Bi2Se2ICl (Pmn2_1) by WC -> electron effective mass m* 0.45 m_e
Rb2NaAsF6 (Fm-3m), neutral Na-on-Rb antisite, 40-atom cell, from the pure elements by DFT-LDA (remark: doubtful: it includes the strain energy of another functional's geometry) -> defect formation energy 0.9 eV
half-Heusler AlLiSi, V_Al^{0} center, 48-atom simulation cell by r²SCAN -> mean outward displacement of first-shell atoms from the defect site 0.250 Å, largest atomic shift in the host crystal 0.293 Å
AlCu2Ni (P4/mmm), Hg_Al center, 1 out of 8 by r²SCAN -> average DOS within approximately ±0.4 eV of the Fermi level 0.398 states/eV per atom
AlFeMnTi (F-43m), Pb_Al center, 1 out of 8 by GGA-PBEsol -> average DOS within approximately ±0.4 eV of the Fermi level 0.856 states/eV per atom, DOS spin polarization near EF -75.27 %, net spin magnetisation per cell 14.74 Bohr magnetons, largest atomic spin magnetic moment 1.517 Bohr magnetons
Co3Si (I4/mmm), (100) surface, 3.5 Å film by HSE (remark: doubtful: it includes the strain energy of another functional's geometry) -> surface energy σ 1.0 J/m²
Ti4TaC5 (I4/m) by DFT-LDA -> average DOS within approximately ±0.2 eV of the Fermi level 0.230 states/eV per atom
WNb11 (Immm), V_Nb^{0} center (site 3 of 5), 36-atom cell, Nb-rich growth conditions by PET-OMat-S (machine-learned potential) -> defect formation energy 3.2 eV
CaIrGaAl (R3m) by MACE-MPA-0 (machine-learned potential) -> lowest zone-center optical phonon frequency (negative if imaginary) 104.2 1/cm
stannite-type AZTS, Se_Ag center, 1 out of 10 by GGA-PBEsol (remark: doubtful) -> net spin magnetisation per cell 0.250 Bohr magnetons, largest atomic spin magnetic moment 0.038 Bohr magnetons
Sn8La2Mg (P4/mmm) by BEEF-vdW -> average DOS within approximately ±0.4 eV of the Fermi level 0.563 states/eV per atom
Ta2Te3, I_Te center (site 1 of 3) in a sheet, 1 out of 18 by MACE-MPA-0 (machine-learned potential) -> ΔE_sub 0.5 eV
Nb2Zr3N5 (C2/m), (100) surface, 4.6 Å thick by HSE -> WF 4.4 eV
Zn2PBr (I-42d) by HSE -> volume 24 Å³ per atom
AuTlSb (Pna21) by GGA-PBEsol -> average DOS within approximately ±0.4 eV of the Fermi level 0.311 states/eV per atom
MoTi3C4 (R-3m), (11-20) surface, 7.6 Å thick by HSEsol -> WF 4.1 eV